Computed values

Calculations on a (100)-oriented surface of orthorhombic AuAg (space group Pmma) (11.9 Å thick film) with r2SCAN+SOC yield a work function of 4.8 eV.
Calculations on a sheet of CuNb2Se6 (space group C2/m) (2 layers) with optB88-vdW yield a work function of 5.2 eV.
With r²SCAN, we obtain for a (112̄0)-oriented surface of trigonal Ge₃Si₂C (space group P3m1) (5.6 Å thick film) a work function of 4.8 eV.
Calculations on a (110)-oriented surface of cubic Ti₂MoPd (space group Fm3̄m) (4.4 Å thick film) with HSE12s yield a work function of 4.2 eV.
With r²SCAN, we obtain for the (010) surface of Y2Ni3B6 (space group Cmmm) (8.6 Å film) a work function of 3.3 eV.
Calculations on the (100) surface of CaIrSn (space group P4/nmm) (11.0 Å film) with r²SCAN yield a work function of 3.4 eV.
Calculations on Te-site As (next to 3 Sb) in a sheet of ScSbSe₂Te (1 of 6 replaced) with HSE (remark: doubtful) yield a work function of 5.4 eV.
Calculations on a (101̄0)-oriented surface of hexagonal ScCuGe (space group P6̄2m) (16.7 Å thick film) with vdW-DF yield a work function of 2.8 eV.